DFT results

Task: estimate the HSE06 hybrid DFT result for a Si vacancy near the interface of SiO2 on 4H-SiC(1-100) (1.0 Å into the 4H-SiC from interface 1, at a site bonded to 3 C + 1 O) (remark: one site in one model; the defect moves or rebonds away from this site).
Answer: net spin polarization N↑ − N↓ in charge state +1 1 μB, minimum C–C distance across the vacancy (q = +1) 1.55 Å and Hirshfeld spin moment of the C atom carrying the most spin, charge state +1 0.54 μB

Task: estimate the r2SCAN on r2SCAN+rVV10 geometries result for the reaction La-O + H2 → La-H + H-O of one molecule with one La-O bond in La2O3 glass (at one 2.39 Å bond picked for a low transition state and for a low product, with the attacked La bonded to 6 O, and the leaving O to 3 La at angles of 105° and 106° to the bond) (remark: the same calculation in r2SCAN+rVV10 missed its lab check on reaction energies; a learned potential made the glass; other bonds change too; the search is unsure in glasses with a metal; the attacked bond doesn't fully break).
Answer: energy of the product minus that of the free molecule plus the empty glass -0.70 eV